Crystal & Symmetry & Theory & Result \\
\hline
Al3As2Sb & P3m1, no. 156 & GGA-PBEsol & volume per atom 25 A^3/atom \\
IrO4Ti & P-421m, no. 113 & GGA-PBEsol & lattice constant a 4.614 angstrom; c 5.943 angstrom \\